DFT results

r²SCAN+rVV10 gives Si on W's site beside a vacancy of S in free-standing monolayer 2H-WS2 (remark: not checked against measurements) a binding energy (positive if they attract) (between neutral defects) of 1.71 eV.
rev-vdW-DF2 gives Zr on Mo's site beside an adatom of H in free-standing monolayer 2H-MoTe2 (remark: the same atoms are lower as another defect; not checked against measurements) a binding energy (positive if they attract) (between neutral defects) of 1.22 eV.